Simulation summary

crystal & space group & system & functional & remark & result \\
\hline
AuIn₂Sn₂ & Aea2 & (001) plane strained biaxially by +3% & PBE & doubtful & density of states within about 0.2 eV of the Fermi energy 0.484 states/eV per atom \\
LaIr₃Si₂ & P6/mmm & - & TPSS & - & density of states within about 0.2 eV of the Fermi energy 0.241 states/eV per atom \\
Ga₂NP & P3̄m1 & - & rVV10 & - & density of states within about 0.2 eV of the Fermi energy 0.275 states/eV per atom \\
rock-salt ZnTe & Fm-3m & - & PBEsol & - & density of states within about 0.2 eV of the Fermi energy 0.493 states/eV per atom; average vF 6.736 10⁵ m/s \\
VP₂ & P6/mmm & - & vdW-DF-cx & - & density of states within about 0.2 eV of the Fermi energy 0.898 states/eV per atom \\
Co₂Ni₂SiGe₃ & Pm & - & RPBE & - & density of states within about 0.2 eV of the Fermi energy 0.345 states/eV per atom \\
MoAs2 & C2/m & +5.4% shear strain between [001] and [010] & PBE & - & density of states within about 0.2 eV of the Fermi energy 0.343 states/eV per atom \\
LiBe₂SiGe & P4/nmm & (001) plane strained biaxially by -0.5% & PBE & doubtful & density of states within about 0.2 eV of the Fermi energy 0.212 states/eV per atom \\
Ru2CoNiPt4 & R-3m & on the lattice of Ru2CoNiAl4 & WC & - & density of states within about 0.2 eV of the Fermi energy 1.355 states/eV per atom; DOS spin polarization near EF -4.76 %; largest atomic spin magnetic moment 1.276 μ_B \\
SnSi2 & Imma & on the lattice of GeSi2 & PBE & - & density of states within about 0.2 eV of the Fermi energy 0.126 states/eV per atom \\
Zr₂CN & R3̄m & - & RPBE & - & density of states within about 0.2 eV of the Fermi energy 0.262 states/eV per atom; average vF 7.977 10⁵ m/s \\
VNbCo₆ & P4/mmm & - & PBEsol & - & density of states within about 0.2 eV of the Fermi energy 0.898 states/eV per atom \\
Li₃Cd & Fm3̄m & - & PW91 & - & density of states within about 0.2 eV of the Fermi energy 0.466 states/eV per atom; average vF 7.625 10⁵ m/s; G_Hill 8.64 GPa; E_VRH 23.06 GPa; C11 25.98 GPa; C12 21.89 GPa \\
MoSi4C5 & P3m1 & +1.5% uniaxial strain along [0001] & GFN1-xTB (tight binding) & - & density of states within about 0.2 eV of the Fermi energy 0.294 states/eV per atom; E(ε) − E(0) 2.877 meV atom⁻¹; applied uniaxial stress (σ > 0 for tension) 4.357 GPa \\
Sr₂MgReO₆ & Fm3̄m & - & PBE & - & density of states within about 0.2 eV of the Fermi energy 0.369 states/eV per atom; DOS spin polarization near EF 75.56 %; largest atomic spin magnetic moment 0.422 μ_B \\
ordered ZnSe₀.₅Te₀.₅ & C2/m & - & rev-vdW-DF2 & - & density of states within about 0.2 eV of the Fermi energy 0.276 states/eV per atom \\
Mo₃Ga & Pm3̄n & with the lattice vectors of V₃Ga & PBEsol & - & density of states within about 0.2 eV of the Fermi energy 0.347 states/eV per atom \\
LiRu₃Si₂ & P6/mmm & with the lattice vectors of YRu₃Si₂ & PW91 & - & density of states within about 0.2 eV of the Fermi energy 0.919 states/eV per atom; DOS spin polarization near EF -11.04 %; largest atomic spin magnetic moment 0.504 μ_B \\
Co₃PdSi₄ & R3 & (101̄0) plane strained biaxially by -1% & WC & - & density of states within about 0.2 eV of the Fermi energy 0.417 states/eV per atom; E(ε) − E(0) 2.513 meV atom⁻¹; mean biaxial stress (tension positive) -3.736 GPa \\
rutile RuO₂ & - & - & SCAN & - & density of states within about 0.2 eV of the Fermi energy 0.472 states/eV per atom \\
ordered Ta₀.₄Nb₀.₆N & C2/m & - & LDA & - & density of states within about 0.2 eV of the Fermi energy 0.365 states/eV per atom \\
WRu2Co & P4/mmm & - & PBEsol & - & density of states within about 0.2 eV of the Fermi energy 0.830 states/eV per atom; average vF 4.095 10⁵ m/s; G_Hill 173.9 GPa; E_VRH 443.6 GPa; C11 486.3 GPa; C12 227.1 GPa \\
HfNb₂TiC₄ & C2/m & (001) plane strained biaxially by +2.4% & PBEsol & - & density of states within about 0.2 eV of the Fermi energy 0.333 states/eV per atom; E(ε) − E(0) 23.59 meV atom⁻¹; mean biaxial stress (tension positive) 13.97 GPa \\
Nb₂CoCu & Pm & - & PBE & - & density of states within about 0.2 eV of the Fermi energy 0.985 states/eV per atom; average vF 2.788 10⁵ m/s \\